DFT results

When a single Ni interstitial in amorphous SiOₓ, x = 1.75 (net charge 0, mean of the cells) is calculated with PBEsol on r2SCAN geometries (remark: not checked against measurements; the glass is a bond-switching model), the barrier for 10 Å migration out of its deepest site is 2.26 eV.
We ran r²SCAN on an extra Zn atom in PSG with P:Si = 1:8 (net charge 0, mean of the cells) (remark: not checked against measurements; the glass is a bond-switching model) and found that its barrier for 10 Å migration out of its deepest site is 1.78 eV.
When an excess Rh atom in BPSG with B:P:Si = 3:2:14 (net charge 0, mean of the cells) is calculated with HSE06 on r2SCAN geometries (remark: not checked against measurements; the glass is a bond-switching model), the barrier for 10 Å migration out of its deepest site is 1.39 eV.
We ran HSE06 on r2SCAN geometries on an extra Ca atom in amorphous Ta3N5 (charge +2, mean over cells) (remark: not checked against measurements; a learned potential made the glass; a lower path may be missing) and found that its barrier for 10 Å migration out of its deepest site is 4.95 eV.
We ran HSE06 on r2SCAN geometries on Ag_i in a-SiN:H ([H] = 20 at.%) (net charge +1, mean of the cells) (remark: not checked against measurements; the glass is a bond-switching model; the guest binds to a flaw of the glass in some cells) and found that its barrier for 10 Å migration out of its deepest site is 1.12 eV.
We ran r2SCAN+rVV10 on r2SCAN geometries on an extra Rh atom in amorphous Zr2Al2O7 (charge 0, mean over cells) (remark: not checked against measurements; a learned potential made the glass) and found that its barrier for 10 Å migration out of its deepest site is 1.81 eV.
When an Sn atom inserted into amorphous HfO₂ (net charge +2, mean of the cells) is calculated with DD-PBE0 on r2SCAN geometries (remark: not checked against measurements; a learned potential made the glass; a lower path may be missing; the glass settles at the lowest site, which raises the barrier), the barrier for 10 Å migration out of its deepest site is 4.07 eV.
When an extra Ir atom in amorphous La2Si2O7 (charge 0, mean over cells) is calculated with r²SCAN (remark: not checked against measurements; a learned potential made the glass), the barrier for 10 Å migration out of its deepest site is 2.42 eV.
When an Ag atom inserted into amorphous Ta₂O₅ (net charge +1, mean of the cells) is calculated with HSE06 on r2SCAN geometries (remark: not checked against measurements; a learned potential made the glass; a lower path may be missing), the barrier for 10 Å migration out of its deepest site is 1.45 eV.
When an Cd atom inserted into amorphous Si₃N₄ (net charge 0, mean of the cells) is calculated with PBEsol on r2SCAN geometries (remark: not checked against measurements; a learned potential made the glass; the guest binds to a flaw of the glass in some cells; a lower path may be missing), the barrier for 10 Å migration out of its deepest site is 4.59 eV.
When an extra K atom in amorphous CaMgSi2O6 (charge 0, mean over cells) is calculated with r2SCAN+rVV10 on r2SCAN geometries (remark: not checked against measurements; a learned potential made the glass; charge or spin leaves the guest in some cells; a lower path may be missing), the barrier for 10 Å migration out of its deepest site is 2.12 eV.
When an Co atom inserted into amorphous Na₂Si₂O₅ (net charge 0, mean of the cells) is calculated with DD-PBE0 on r2SCAN geometries (remark: not checked against measurements; a learned potential made the glass; an electronic state is unsure; a lower path may be missing), the barrier for 10 Å migration out of its deepest site is 1.65 eV.
We ran DD-PBE0 on r2SCAN geometries on an excess Ni atom in BPSG with B:P:Si = 3:2:14 (net charge +1, mean of the cells) (remark: not checked against measurements; the glass is a bond-switching model) and found that its barrier for 10 Å migration out of its deepest site is 1.91 eV.
When an Co atom inserted into amorphous Sc₂O₃ (net charge 0, mean of the cells) is calculated with r²SCAN (remark: not checked against measurements; a learned potential made the glass; a lower path may be missing), the barrier for 10 Å migration out of its deepest site is 1.74 eV.
We ran DD-PBE0 on r2SCAN geometries on an extra Mo atom in amorphous SiO2 of low density (charge +1, mean over cells) (remark: not checked against measurements; the glass is a bond-switching model) and found that its barrier for 10 Å migration out of its deepest site is 0.62 eV.
When an extra W atom in fluorosilicate glass (SiOF) with 7% F (charge +1, mean over cells) is calculated with HSE06 on r2SCAN geometries (remark: not checked against measurements; the glass is a bond-switching model; a lower path may be missing), the barrier for 10 Å migration out of its deepest site is 2.08 eV.